Calculated properties

We ran HSE06@PBE on SnGeSiN4 [Pm] and found that its calculated widest gap near the Fermi level is 2.814 eV and its calculated gap between filled and empty levels is 2.814 eV. When rhombohedral Al₄As₃P [No. 160] is calculated with r2SCAN, the calculated widest gap near the Fermi level is 1.736 eV and the calculated gap between filled and empty levels is 1.736 eV. When trigonal MoSeTe [No. 156] is calculated with PBE, the calculated widest gap near the Fermi level is 0.291 eV and the calculated gap between filled and empty levels is 0.291 eV. When orthorhombic GeO₁₆Si₃Sn₄ [No. 44] is calculated with HSE06+D3(BJ), the calculated widest gap near the Fermi level is 3.288 eV and the calculated gap between filled and empty levels is 3.288 eV. We ran revPBE on LaAgHf2O6 [Pmn21] and found that its calculated widest gap near the Fermi level is 2.804 eV and its calculated gap between filled and empty levels is 2.804 eV. We ran r2SCAN on InAlPAs [P3m1] (under +1% of biaxial strain in the (0001) plane (on the ordered crystal's own axes)) and found that its calculated widest gap near the Fermi level is 1.651 eV and its calculated gap between filled and empty levels is 1.651 eV. We ran rev-vdW-DF2 on Si_{Al} in monoclinic Al₂Ga₄NP₅ [No. 5] (site fraction 1/6) and found that its calculated widest gap near the Fermi level is 0.835 eV and its calculated gap between filled and empty levels is 0.000 eV. We ran HSE06 on Pb2HfTiO6 [I4mm] and found that its calculated widest gap near the Fermi level is 3.428 eV and its calculated gap between filled and empty levels is 3.428 eV.